Computed values

| Formula | Space group | Theory | Remark | Result | lab value |
|---|---|---|---|---|---|
| triclinic V9S8 | P1 | r2SCAN+U and HSE06 | - | ε∞ 13.9; ε_ion 6.23; n 3.73; double refraction 1.723; sub-gap reflectivity R 0.333; electronic polarisability 58.1 Å³ per formula unit | - |
| Sr3ScRhO6 | R-3c | HSE | - | ε∞ 4.15; n 2.04; double refraction 0.193; sub-gap reflectivity R 0.117; electronic polarisability 18.3 Å³ per formula unit | - |
| tetragonal Ga2AsS4 | P4/nnc | r²SCAN | has imaginary modes | ε∞ 7.08; n 2.66; double refraction 0.235; sub-gap reflectivity R 0.206; electronic polarisability 25.2 Å³ per formula unit; highest polar LO phonon frequency 398 1/cm | - |
| La3ZnO6 | Cmc21 | HSE | - | ε∞ 6.35; n 2.52; double refraction 0.738; sub-gap reflectivity R 0.187; electronic polarisability 24.4 Å³ per formula unit | - |
| monoclinic Sr5N2Se2 | C2/m | r2SCAN and r2SCAN+rVV10 | - | ε∞ 5.44; ε_ion 10.7; n 2.33; double refraction 0.052; sub-gap reflectivity R 0.160; electronic polarisability 33.4 Å³ per formula unit | - |
| rhombohedral CaSn(SO4)3 | R3c | HSE | - | ε∞ 2.33; n 1.53; double refraction 0.000; sub-gap reflectivity R 0.043; electronic polarisability 19.0 Å³ per formula unit | - |
| beta-SrNH | - | r²SCAN | - | ε∞ 4.27; ε_ion 28.7; n 2.07; double refraction 0.101; sub-gap reflectivity R 0.121; electronic polarisability 5.18 Å³ per formula unit | - |
| orthorhombic NaAl(CO3)(OH)2 | Imma | HSE | - | ε∞ 2.31; n 1.52; double refraction 0.123; sub-gap reflectivity R 0.043; electronic polarisability 7.07 Å³ per formula unit | refractive index = 1.53 (dawsonite) |
| monoclinic LiV3O8 | P2_1/m | r²SCAN | has imaginary modes | ε∞ 5.12; n 2.26; double refraction 0.589; sub-gap reflectivity R 0.150; electronic polarisability 18.6 Å³ per formula unit; highest polar LO phonon frequency 1065 1/cm | - |
| orthorhombic Zn2NCl | Pna2_1 | r²SCAN | has imaginary modes | ε∞ 4.34; ε_ion 13.8; n 2.08; double refraction 0.047; sub-gap reflectivity R 0.124; electronic polarisability 8.48 Å³ per formula unit | - |
| tetragonal Na5CuO2S | P4/mmm | r²SCAN | - | ε∞ 3.20; ε_ion 4.82; n 1.79; double refraction 0.011; sub-gap reflectivity R 0.080; electronic polarisability 16.7 Å³ per formula unit | - |
| monoclinic MgZn2O3 | Cc | r²SCAN | - | ε∞ 3.69; ε_ion 3.90; n 1.92; double refraction 0.009; sub-gap reflectivity R 0.100; electronic polarisability 8.00 Å³ per formula unit | - |
| tetragonal Ba2Tb2Cu2Ti2O11 | P4/mmm | r2SCAN and PBEsol+U | has imaginary modes | ε∞ 6.57; n 2.56; double refraction 0.360; sub-gap reflectivity R 0.192; electronic polarisability 36.5 Å³ per formula unit; highest polar LO phonon frequency 790 1/cm | - |
| rhombohedral AgSn2TeS3 | R-3m | HSE | - | ε∞ 8.49; n 2.91; double refraction 0.196; sub-gap reflectivity R 0.239; electronic polarisability 30.7 Å³ per formula unit | - |
| rhombohedral Y6NbO12 | R-3 | r2SCAN and PBEsol | - | ε∞ 8.33; ε_ion 14.4; n 2.89; double refraction 0.432; sub-gap reflectivity R 0.236; electronic polarisability 43.6 Å³ per formula unit | - |
| Sr2SiSe2S2 | P21/m | HSE | - | ε∞ 4.75; n 2.18; double refraction 0.030; sub-gap reflectivity R 0.138; electronic polarisability 23.7 Å³ per formula unit | - |
| hexagonal Ba3As2P | P-62m | HSE | - | ε∞ 6.93; n 2.63; double refraction 0.416; sub-gap reflectivity R 0.202; electronic polarisability 33.0 Å³ per formula unit | - |
| Ca2Ru3O8 | C2/m | HSE | - | ε∞ 5.39; n 2.32; double refraction 0.681; sub-gap reflectivity R 0.158; electronic polarisability 23.6 Å³ per formula unit | - |
| SrLa3VO8 | Cmcm | r²SCAN | has imaginary modes | ε∞ 3.91; n 1.98; double refraction 0.061; sub-gap reflectivity R 0.108; electronic polarisability 24.8 Å³ per formula unit; highest polar LO phonon frequency 891 1/cm | - |
| NaErO2 | R-3m | r²SCAN | - | ε∞ 3.34; ε_ion 9.89; n 1.83; double refraction 0.191; sub-gap reflectivity R 0.086; electronic polarisability 5.59 Å³ per formula unit | - |
| Ba3SrTa2O9 | P63/mmc | HSE | - | ε∞ 3.53; n 1.88; double refraction 0.083; sub-gap reflectivity R 0.093; electronic polarisability 27.2 Å³ per formula unit | - |
| monoclinic BaCuCrSe3 | P2_1/m | HSE | - | ε∞ 8.06; n 2.84; double refraction 0.419; sub-gap reflectivity R 0.229; electronic polarisability 23.5 Å³ per formula unit | - |
| tetragonal LaAgTiO4 | P4/nmm | HSE | - | ε∞ 4.75; n 2.18; double refraction 0.035; sub-gap reflectivity R 0.138; electronic polarisability 12.4 Å³ per formula unit | - |
| orthorhombic Sr2MgSnO5 | Cmc2_1 | HSE | - | ε∞ 3.48; n 1.87; double refraction 0.100; sub-gap reflectivity R 0.091; electronic polarisability 13.4 Å³ per formula unit | - |